compound & theory & result \\
\hline
magnesium-doped GaP with a dopant concentration of 10^16.75 cm⁻³, annealed at 550 °C after growth at 1000 °C, an anion share of 0.8 and a hydrogen partial pressure of 10^−1 bar & VASP (PBEsol with hybrid band edges) & log10 of the hole concentration in cm⁻³ 16.71; acceptor binding energy 0.0392 eV; log10 of the number of compensating elementary charges per cm³ 15.51; log₁₀ solid solubility (cm⁻³) 18.48; supersaturation of the dopant -0.817 eV \\
CuGaO$_2$ containing 10^20.6 Mg atoms/cm³, grown at 400 °C, anion richness 0.5 (0 = anion-poor, 1 = anion-rich) and copper share 1 & VASP (PBEsol with hybrid band edges) & log10 of the hole concentration in cm⁻³ 18.77; log10 of the number of compensating elementary charges per cm³ 16.83 \\